Computed values

Calculations on Zr on In's site next to a vacancy of In in bixbyite In2O3 [Ia-3] (charge -1, spin 1/2, on the In site with 6 O at a mean 2.18 Å and the In site with 6 O at a mean 2.19 Å, about C1 symmetry, nucleus: In with 6 O at 2.10 to 2.27 Å, 2.22 Å from the atom with the most spin) with PBEsol on HSE06 geometries (remark: this charge is never the stable one) yield a net spin within the atom's Voronoi cell of -0.006 electrons. Calculations on Ir_Hf in m-HfO2 (charge +2, spin 3/2, about C1 symmetry, nucleus: Hf with 7 O at 2.03 to 2.23 Å, 3.21 Å from the atom with the most spin) with DD-PBE0 on HSE06 geometries (remark: the ground state is unsure) yield a net spin within the atom's Voronoi cell of 0.000 electrons. Calculations on Ru_Zr in baddeleyite (O2Zr) (charge 0, spin 1, about C1 symmetry, nucleus: Zr with 7 O at 2.05 to 2.26 Å, 3.17 Å from the atom with the most spin) with PBEsol on HSE06 geometries yield a net spin within the atom's Voronoi cell of 0.005 electrons. With PBEsol on HSE06 geometries, we obtain for Co_Si in zinc-blende Si0.5Ge0.5 [F-43m] (an ordered alloy, charge -2, spin 3/2, about Td symmetry, nucleus: Si with 4 Ge at 2.39 to 2.40 Å, 7.86 Å from the atom with the most spin, mean of 12 alike) a net spin within the atom's Voronoi cell of 0.012 electrons. With HSE, we obtain for substitutional vanadium on the Ga site in AsGa (charge -1, spin 3/2, about C3v symmetry, nucleus: V with 4 As at 2.50 to 2.51 Å, part of the defect and with the most spin) a net spin within the atom's Voronoi cell of 2.781 electrons, a Ns↑ − Ns↓ in the atom's PAW sphere of 0.026 electrons, a site-projected net spin of p character (PAW sphere) of 0.026 electrons and a d-orbital spin population in the atom's PAW sphere of 2.434 electrons. With DD-PBE0 on HSE06 geometries, we obtain for S_Si in Si (charge +1, spin 1/2, about Td symmetry, nucleus: Si with 4 Si at 2.35 to 2.36 Å, 3.86 Å from the atom with the most spin, mean of 12 alike) a net spin within the atom's Voronoi cell of 0.005 electrons. Calculations on Cu_Si in β-CSi (3C polytype, charge +1, spin 1, about C3v symmetry, nucleus: Si with 4 C at 1.87 to 1.89 Å, 3.11 Å from the atom with the most spin, mean of 6 alike) with PBEsol on HSE06 geometries yield a net spin within the atom's Voronoi cell of 0.015 electrons. Calculations on the La_Zr–H_i center in ordered Hf0.5Zr0.5O2 [Pc] (polar orthorhombic phase, Hf and Zr in alternate (001) planes, charge -1, spin 1/2, about C1 symmetry, nucleus: Hf with 7 O at 2.06 to 2.23 Å, 3.37 Å from the atom with the most spin) with PBEsol on HSE06 geometries (remark: this charge is never the stable one) yield a net spin within the atom's Voronoi cell of 0.029 electrons. With r2SCAN on HSE06 geometries, we obtain for Ti_i in Ge (at the measured lattice, charge +1, spin 3/2, about Td symmetry, nucleus: Ge with 4 Ge at 2.44 to 2.45 Å, 4.71 Å from the atom with the most spin, mean of 12 alike) a net spin within the atom's Voronoi cell of 0.003 electrons. With PBEsol on HSE06 geometries, we obtain for the Mg_Si–Si_N center in beta-N4Si3 (charge -2, spin 1/2, on the N site with 3 Si at a mean 1.74 Å, about Cs symmetry, nucleus: Si with 4 N at 1.69 to 1.74 Å, 4.14 Å from the atom with the most spin, mean of 2 alike) a net spin within the atom's Voronoi cell of 0.010 electrons. Calculations on Ga on Sn's site next to N on O's site in rutile SnO2 [P42/mnm] (charge -1, spin 1/2, about C2v symmetry, nucleus: Sn with 6 O at 2.04 to 2.07 Å, 4.76 Å from the atom with the most spin) with DD-PBE0 on HSE06 geometries yield a net spin within the atom's Voronoi cell of -0.001 electrons. Calculations on Cu_Y in cubic O3Y2 (charge +2, spin 1, on the Y site with 6 O at a mean 2.28 Å, about C1 symmetry, nucleus: Cu with 4 O at 1.85 to 1.90 Å, part of the defect, 3.05 Å from the atom with the most spin) with DD-PBE0 on HSE06 geometries (remark: a lower, rearranged state exists) yield a net spin within the atom's Voronoi cell of -0.004 electrons. With PBEsol on HSE06 geometries, we obtain for the V_P–H_i center in GaP (charge -1, spin 1/2, about Cs symmetry, nucleus: Ga with 1 H at 1.59 Å and 3 P at 2.35 to 2.38 Å, 3.75 Å from the atom with the most spin) a net spin within the atom's Voronoi cell of 0.032 electrons. Calculations on the Mg_Al–Zn_Al center in alpha-Al2O3 (charge 0, spin 1, about C1 symmetry, nucleus: Zn with 6 O at 1.92 to 2.24 Å, part of the defect, 2.24 Å from the atom with the most spin) with HSE yield a net spin within the atom's Voronoi cell of 0.137 electrons, a Ns↑ − Ns↓ in the atom's PAW sphere of -0.026 electrons, a site-projected net spin of p character (PAW sphere) of -0.022 electrons and a d-orbital spin population in the atom's PAW sphere of 0.188 electrons. Calculations on the S_O–H_i center in alpha-quartz O2Si [P3221] (charge 0, spin 1/2, about C1 symmetry, nucleus: S with 2 Si at 2.08 to 2.09 Å and 1 H at 2.21 Å, part of the defect, 2.21 Å from the atom with the most spin) with DD-PBE0 on HSE06 geometries (remark: this charge is never the stable one) yield a net spin within the atom's Voronoi cell of 0.146 electrons. Calculations on interstitial O next to interstitial O in hexagonal La2O3 [P-3m1] (charge -1, spin 1/2, about C1 symmetry, nucleus: La with 7 O at 2.32 to 2.78 Å, 4.81 Å from the atom with the most spin) with HSE (remark: this charge is never the stable one) yield a net spin within the atom's Voronoi cell of 0.007 electrons, a Ns↑ − Ns↓ in the atom's PAW sphere of 0.001 electrons, a site-projected net spin of p character (PAW sphere) of 0.003 electrons, a d-orbital spin population in the atom's PAW sphere of 0.002 electrons and a f-electron spin density integrated over the atomic PAW sphere of 0.001 electrons. With r2SCAN on HSE06 geometries, we obtain for the C_N–Ti_Al center in AlN (charge +1, spin 1/2, about C3v symmetry, nucleus: Ti with 3 N at 1.92 Å and 1 C at 1.97 Å, part of the defect, 1.97 Å from the atom with the most spin) a net spin within the atom's Voronoi cell of 0.203 electrons. Calculations on the In_Ga–F_i center in GaN (charge 0, spin 1/2, about C1 symmetry, nucleus: F with 2 Ga at 1.86 to 2.01 Å, part of the defect, 2.19 Å from the atom with the most spin) with PBEsol on HSE06 geometries (remark: this charge is never the stable one) yield a net spin within the atom's Voronoi cell of 0.082 electrons. Calculations on Ga_C in cubic diamond (C) (charge +1, spin 1, about C3v symmetry, nucleus: C with 4 C at 1.51 to 1.56 Å, 1.51 Å from the atom with the most spin, mean of 6 alike) with r2SCAN on HSE06 geometries (remark: probably depends on the cell's size) yield a net spin within the atom's Voronoi cell of 0.021 electrons.